Calculated properties

## single Cu adatom on Cu(100) with the in-plane lattice compressed by 3% in both directions
r²SCAN+rVV10 results
remark: not checked against measurements
lowest hopping diffusion barrier: 0.540 eV